First-principles data

crystal; symmetry; system; method; average electron effective mass [m_e]
tetragonal Cs2GeCl2At2; I4/mmm; -; HSE06; 0.31
SbGa3Se4Te2; Cm; +1.6% uniaxial strain along [100], other dimensions held; r²SCAN; 0.58